Formula & Space group & System & Method & Remark & Result \\
\hline
In4Cu5Ni3(10-10) surface & P-3m1, #164 & 7.4 Å slab & vdW-DF3-opt2 & - & density of states N(E) averaged over approximately EF ± 0.2 eV 0.567 states/eV per atom \\
Rb2VSe5 & C2 & - & PBEsol & not the ground state & density of states N(E) averaged over approximately EF ± 0.2 eV 0.289 states/eV per atom; DOS spin polarization near EF 74.27 %; max. atomic spin moment ms 0.711 μ_B \\
YScSb2 & - & (001) film, about 8 Å thick ({110} on the underlying cubic axes) & PBEsol+SOC & - & density of states N(E) averaged over approximately EF ± 0.2 eV 0.274 states/eV per atom \\
Al3Zn2NiY3 & P-62m, #189 & - & HSE06 & - & density of states N(E) averaged over approximately EF ± 0.2 eV 0.465 states/eV per atom \\